First-principles data

Task: estimate the r2SCAN+rVV10 result for BaS2F10 (space group C2/c).
Answer: mean on site force constant (Ba) 96 N/m, mean on site force constant (S) 526 N/m and mean on site force constant (F) 145 N/m